Simulation summary

| Formula | Space group | System | Theory | Remark | Result | measured |
|---|---|---|---|---|---|---|
| Ir | - | +0.8% axial strain in the [110] direction | DFT-r2SCAN | - | phonon-limited resistivity at 300 K 4.8 μΩ cm | unstrained Ir (Fm-3m): resistivity = 5.3 μΩ cm (293 K) |
| Ba2SiAl | R3m | - | DFT-r2SCAN | - | resistivity times mean free path, ρλ (in the basal plane) 16.59 10⁻¹⁶ Ω m²; resistivity times mean free path, ρλ (along c) 42.88 10⁻¹⁶ Ω m² | - |
| Be2HgCd2S5 | No. 160 | - | DFT-r2SCAN | - | formation energy -0.72 eV per atom | - |
| Sc2CsRbSe4 | No. 187 | - | PET-MAD-S 1.6 (machine-learned potential) | - | bulk modulus 41 GPa | - |
| ZnMgSe2 | No. 160 | - | DFT-PBEsol | - | elastic Debye temperature 249.4 K | - |
| Al3NSb2 | No. 119 | - | AM05 | - | density of states within about 0.2 eV of the Fermi level 0.188 states/eV per atom | - |
| Ge2P2Te5 | No. 164 | - | DFT-r2SCAN | doubtful: the gap is so narrow that the bands may be inverted | electron effective mass 0.05 electron masses | - |
| Ca2PdRh | Fm-3m | - | DFT (LDA) | - | volume 18.8 Å³ per atom | - |